Computed values

Within ωB97M-V//r²SCAN+rVV10, the reaction O-H* + RuCpEt(CO)2 → O-Ru(C5H5)(CO)2* + C2H6 (RuCpEt(CO)2 = dicarbonyl(cyclopentadienyl)(ethyl)ruthenium) at a full inhibitor layer of (dimethylamino)trimethylsilane (bound by SiMe3(NMe2) + H* → SiC3H9* + C2H7N; 2.8 per nm²) on amorphous SiO2 with 4.1 OH per nm² (1.45 nm² cell) (remark: not checked against measurements; from a constrained structure, not a true saddle; one patch of a glass that a learned potential made; the slab has a lower form) is found to have a transition-state energy (relative to the separated reactants) of 2.95 eV, an activation barrier (from the adsorbed state) of 3.66 eV and a shift of the transition-state energy by the inhibitor (inhibited less uninhibited surface, each at its best site) of 2.89 eV.